BaCaPdZn (R3m)
functional: r2SCAN+rVV10
net magnetisation M of the isolated layer: 0.56 μB per formula unit
geometric thickness of one layer (without vdW radii): 3.88 Å
monolayer strain on release from the crystal: 0.4 %
bulk interlayer spacing: 7.70 Å
minimum interlayer atom–atom distance: 4.50 Å

BaSrPdIn (R3m)
functional: r2SCAN+rVV10
net magnetisation M of the isolated layer: 0.44 μB per formula unit
geometric thickness of one layer (without vdW radii): 4.02 Å
monolayer strain on release from the crystal: 0.7 %
bulk interlayer spacing: 8.08 Å
minimum interlayer atom–atom distance: 4.76 Å

Li2MoCl6 (R-3)
functional: r2SCAN+U+rVV10
net magnetisation M of the isolated layer: 2 μB per formula unit
geometric thickness of one layer (without vdW radii): 2.74 Å
monolayer strain on release from the crystal: 0.0 %
bulk interlayer spacing: 5.74 Å
minimum interlayer atom–atom distance: 3.61 Å

Sr<sub>2</sub>Ni (C2/m)
functional: r2SCAN+rVV10
net magnetisation M of the isolated layer: 0.22 μB per formula unit
geometric thickness of one layer (without vdW radii): 3.57 Å
bulk interlayer spacing: 7.15 Å
minimum interlayer atom–atom distance: 4.26 Å

CuPt<sub>2</sub>F<sub>12</sub> (P-1)
functional: r2SCAN+rVV10
remark: The free layer's work function lies outside the usual range, so it may be wrong
net magnetisation M of the isolated layer: 3 μB per formula unit
geometric thickness of one layer (without vdW radii): 6.98 Å
bulk interlayer spacing: 7.85 Å
minimum interlayer atom–atom distance: 2.75 Å

FeBr<sub>2</sub> (C2/m)
functional: r2SCAN+U+rVV10
net magnetisation M of the isolated layer: 4 μB per formula unit
geometric thickness of one layer (without vdW radii): 2.99 Å
monolayer strain on release from the crystal: 0.0 %
bulk interlayer spacing: 6.22 Å
minimum interlayer atom–atom distance: 3.89 Å

AgVP<sub>2</sub>Se<sub>6</sub> (P1)
functional: r2SCAN+rVV10
net magnetisation M of the isolated layer: 2 μB per formula unit
geometric thickness of one layer (without vdW radii): 3.52 Å
monolayer strain on release from the crystal: 0.0 %
bulk interlayer spacing: 6.72 Å
minimum interlayer atom–atom distance: 3.80 Å

MnTiTe<sub>4</sub> (P2/m)
functional: r2SCAN+rVV10
net magnetisation M of the isolated layer: 3.32 μB per formula unit
geometric thickness of one layer (without vdW radii): 3.37 Å
bulk interlayer spacing: 6.68 Å
minimum interlayer atom–atom distance: 3.98 Å

FeCl2 (C2/m)
functional: r2SCAN+U+rVV10
net magnetisation M of the isolated layer: 4 μB per formula unit
geometric thickness of one layer (without vdW radii): 2.77 Å
monolayer strain on release from the crystal: 0.0 %
bulk interlayer spacing: 5.82 Å
minimum interlayer atom–atom distance: 3.68 Å

Cr3VTe8 (P-1)
functional: r2SCAN+rVV10
net magnetisation M of the isolated layer: 8.77 μB per formula unit
geometric thickness of one layer (without vdW radii): 3.61 Å
bulk interlayer spacing: 6.55 Å
minimum interlayer atom–atom distance: 3.88 Å

Ba<sub>6</sub>RhN<sub>2</sub> (C2/m)
functional: r2SCAN+rVV10
net magnetisation M of the isolated layer: 1.37 μB per formula unit
geometric thickness of one layer (without vdW radii): 3.18 Å
bulk interlayer spacing: 7.53 Å
minimum interlayer atom–atom distance: 4.97 Å

Ti<sub>3</sub>VS<sub>8</sub> (R-3m)
functional: r2SCAN+rVV10
net magnetisation M of the isolated layer: 1.05 μB per formula unit
geometric thickness of one layer (without vdW radii): 2.86 Å
monolayer strain on release from the crystal: 0.0 %
bulk interlayer spacing: 5.94 Å
minimum interlayer atom–atom distance: 3.64 Å